First-principles data

Ir2SbAsSe2 (P2_1), ε = -2.25% along [001], all other strain components zero; r2SCAN0; calculated band gap: 2.61 eV
ordered LiHgP0.5Sb0.5 (R3m); BLYP; density of states within about 0.2 eV of the Fermi level: 0.099 states/eV per atom
LaTeO3F (P-1), ε_[100] = -0.5%, uniaxial; PET-OMat-S (machine-learned potential); energy relative to the unstrained cell: 0.170 meV/atom; uniaxial stress, positive in tension: -0.490 GPa
La-Rh compound La2Rh (R-3m), biaxial ε_∥ = -0.8%, (0001) plane; HSE06; calculated band gap: 0.00 eV